Simulation summary

Crystal & Space group & Case & Functional & Remark & Density of states within about 0.2 eV of the Fermi level [states/eV per atom] \\
\hline
MoP (molybdenum phosphide) & #187 & (11-20) face, 8.0 Å slab & LDA & - & 0.928 \\
Mo3Al & Immm & (010) surface, 8.8 Å film & r2SCAN+rVV10 & - & 0.805 \\
sudburyite (PdSb) & P63/mmc & (10-10) surface, 10.6 Å film & LDA & - & 0.621 \\
CuSnAs2 & #122 & - & PBE & - & 0.546 \\
TaN & - & (10-10) film, about 8 Å thick & PBEsol & - & 0.383 \\
BaMgSi(100) & #129 & 11.5 Å slab & PBEsol & - & 0.326 \\
Mo2C (dimolybdenum carbide) & #60 & (001) face, 5.2 Å slab & revPBE & - & 0.684 \\
LuLa & P-6m2 & (11-20) surface, 10.6 Å film & revPBE+D3(BJ) & - & 1.608 \\
CoNi2Si6(100) & #139 & 5.7 Å slab & r2SCAN & - & 0.474 \\
Sr2AuC(001) & #63 & 12.5 Å slab & r2SCAN & - & 0.804 \\
NbAl & P-6m2 & (11-20) surface, 5.9 Å film & PBEsol & doubtful & 0.819 \\
TiMo(110) & #12 & 9.8 Å slab & PBE & - & 1.196 \\
Hf2PtCu & - & (110) film, about 9 Å thick & PBEsol & - & 0.944 \\
Zn (zinc) & - & film with its surfaces parallel to the (10-10) planes, ~12 Å thick, outermost Zn replaced by Ag & PBE & - & 0.290 \\
WMoN2 & P3m1 & - & PBEsol & - & 0.640 \\
MoCo2B4 & Immm & - & PBE & - & 0.276 \\